conversion of adsorbed Al(CH3)2Cl and adsorbed CuI into adsorbed Al(CH3)2ClI and adsorbed Cu on Al-terminated θ-CuAl2(001) by harmonic transition-state theory on optB88-vdW//rev-vdW-DF2 (remark: the same calculation in rev-vdW-DF2 missed its lab check on barriers; only an estimate, as no saddle converged) => log10 of the forward rate coefficient in s⁻¹ per surface site at 200 °C, for unit coverages of the reactants 4.1, log10 of the forward rate coefficient in s⁻¹ per surface site at 300 °C, for unit coverages of the reactants 5.4, log10 of the forward rate coefficient in s⁻¹ per surface site at 400 °C, for unit coverages of the reactants 6.2
the reaction SiH2F* → SiH2* + F* on Si-terminated CoSi2(111) by harmonic transition-state theory on r2SCAN+rVV10//rev-vdW-DF2 (remark: the same calculation in rev-vdW-DF2 missed its lab check on barriers) => log₁₀ of the forward rate constant kf (s⁻¹) at 200 °C 8.5, log₁₀ of the forward rate constant kf (s⁻¹) at 300 °C 9.1, log₁₀ of the forward rate constant kf (s⁻¹) at 400 °C 9.6, log10 kb (s⁻¹ per site, unit coverages) at 300 °C 9.0
dissociation of adsorbed CH3CCHCCH into adsorbed CH2CCHCCH and H on the Co/Si-terminated CoSi(100) surface by harmonic transition-state theory on r2SCAN+rVV10//rev-vdW-DF2 (remark: the same calculation in rev-vdW-DF2 missed its lab check on barriers; the slab's lower magnetic state isn't used) => log₁₀ of the forward rate constant kf (s⁻¹) at 200 °C 4.1, log₁₀ of the forward rate constant kf (s⁻¹) at 300 °C 5.6, log₁₀ of the forward rate constant kf (s⁻¹) at 400 °C 6.7, log10 kb (s⁻¹ per site, unit coverages) at 300 °C 10.0
ring opening of adsorbed cyclo[CCHCHCHCH] to adsorbed CHCHCHCHC on the mixed Al/Ni-terminated NiAl(110) surface by harmonic transition-state theory on r2SCAN+rVV10//rev-vdW-DF2 (remark: the same calculation in rev-vdW-DF2 missed its lab check on barriers) => log₁₀ of the forward rate constant kf (s⁻¹) at 200 °C 1.0, log₁₀ of the forward rate constant kf (s⁻¹) at 300 °C 3.1, log₁₀ of the forward rate constant kf (s⁻¹) at 400 °C 4.5, log₁₀ of the backward rate constant kb (s⁻¹) at 300 °C 3.5